[PBEsol on HSE06 geometries] amorphous Al₂O₃ film on amorphous In₃GaZn₂O₈, O vacancy with added F (charge +1; 1.2 Å into the amorphous In3GaZn2O8 from the interface; nearest its centre are F at 0.0 Å, Ga at 1.9 Å and In at 2.2 Å) in a stack (remark: atoms' shifts narrowly missed their lab check; one small model of the interface): initial-state Ga 2p binding energy shift due to the defect, for a single atom 1.9 Å from the defect centre = 0.66 eV, initial-state In 3d binding energy shift due to the defect, for a single atom 2.2 Å from the defect centre = 0.58 eV, initial-state O 1s shift from the defect for the 3rd highest-valued of 3 atom sorts at 2.8 Å from the defect's centre, averaged over 2 atoms = 0.32 eV, initial-state O 1s binding-energy shift caused by the defect, mean over 2 atoms 2.8 Å from the defect's centre, the 2nd highest in value of 3 sorts there = 0.52 eV, defect-induced O 1s BE shift without final-state effects (one atom 2.8 Å from the defect center, maximum signed value of the 3 site types there) = 0.58 eV, initial-state In 3d binding energy shift due to the defect, for a single atom 2.9 Å from the defect centre = 0.46 eV
[PBEsol on HSE06 geometries] Al₂O₃/As-terminated In₀.₅Ga₀.₅As(001), regular As-As bond with added F (charge -1; 0.2 Å into the In0.5Ga0.5As from the interface; nearest its centre are F at 2.2 Å, Ga at 3.1 Å and Al at 3.3 Å) in a stack (remark: atoms' shifts narrowly missed their lab check; one small model of the interface; the alloy is an ordered stand-in; the passivant doesn't stay bonded at the defect): initial-state Ga 2p binding energy shift due to the defect, for a single atom 3.1 Å from the defect centre = -0.29 eV, initial-state Al 2p binding energy shift due to the defect, for a single atom 3.3 Å from the defect centre = -0.53 eV, initial-state O 1s binding energy shift due to the defect, for a single atom 3.3 Å from the defect centre = -0.60 eV, initial-state As 3d binding energy shift due to the defect, for a single atom 3.7 Å from the defect centre = -0.73 eV, initial-state Al 2p binding energy shift due to the defect, for a single atom 3.7 Å from the defect centre = -0.24 eV, initial-state O 1s binding energy shift due to the defect, for a single atom 3.7 Å from the defect centre = -0.55 eV